{"compound": "V₂TaHg₂S₆", "space_group": "P-1, #2", "method": "r2SCAN+rVV10", "average Bader volume of Hg [Å³]": 33.9, "average Bader volume of Ta [Å³]": 11.7, "average Bader volume of V [Å³]": 9.0, "average Bader volume of S [Å³]": 24.5}
{"compound": "TiZr₃Sc₃N₈", "space_group": "R-3m, #166", "method": "DFT (r2SCAN)", "average net Bader charge per Sc atom [e]": 1.87, "average net Bader charge per Zr atom [e]": 2.25, "average net Bader charge per Ti atom [e]": 2.04, "average net Bader charge per N atom [e]": -1.80}